Computed values

crystal; case; functional; remark; result
HF2⁻-induced rupture of the Si–O linkage of Si(OH)3-OH in aqueous medium; associative pathway, 4 additional explicit waters, etchant concentration 1 mol/L; PBE0-D3(BJ)/SMD//B3LYP-D4; this method missed its lab check; "ΔG of the reactant complex vs. separated reactants (25 °C) 1.4 kJ mol⁻¹; Gibbs free energy of the first transition state (Si-F bond formation and H transfer) relative to the separated reactants at 25 °C 51.3 kJ mol⁻¹; G_rel of the 1st intermediate (adduct, T = 25 °C, referenced to separated reactants) 31.3 kJ mol⁻¹; second-intermediate free energy referenced to the free reactants (adduct, 25 °C) 23.5 kJ mol⁻¹; Gibbs energy ΔG of the Si–O bond-breaking transition state TS3 at 25 °C referenced to infinitely separated reactants 27.8 kJ mol⁻¹; G(product complex) − G(separated reactants) at 25 °C -10.8 kJ mol⁻¹"
In-Ga-Zn oxide (amorphous, 3:1:1 metal atomic ratio); "Zn atom (neighbours O at 1.96, 1.99 and 2.04 Å; H at 1.60 Å; nearest metal In at 3.06 Å; 1.6 Å from the defect) at an O vacancy holding one H (charge -1; as H on metal; the missing O was bonded to 2 In and 2 Zn; nearest metals Zn at 1.7 Å, In at 2.2 Å, Zn at 2.3 Å, In at 2.6 Å and Zn at 3.7 Å)"; LAK ΔSCF on r2SCAN geometries; "not checked against measurements; a learned potential made the glass; it may ionize in a larger cell; metals trap two of the electrons, and in HSE06 such forms are almost never as stable as charge +1; without the cell's charged background, about 0.2 eV higher per unit of positive charge"; Zn 2p XPS binding energy shift vs. the mean over Zn atoms in the defect-free film -0.30 eV
the reaction Sc(N(CH3)2)3(g) + 1/2 Si2H6(g) → ScSi(s) + 3 CH3NCH2(g) + 3 H2(g); -; rev-vdW-DF2; this method missed its lab check, putting depositions too far uphill; "E_elec(products) − E_elec(reactants) 2.55 eV; ΔG_rxn (200 °C, each gas at 1 bar) -0.73 eV; ΔG_rxn (300 °C, each gas at 1 bar) -1.30 eV; ΔG_rxn (400 °C, each gas at 1 bar) -1.88 eV"
amorphous In-Ga oxide (In:Ga = 1:1); O atom (bonded to 2 In and 1 Ga at 1.85 to 2.09 Å), defect-free, quenched sample 5; HSE06 on r2SCAN geometries; "such values missed their lab check; a learned potential made the glass"; electric quadrupole coupling constant C_Q of the O-17 nucleus 6.18 MHz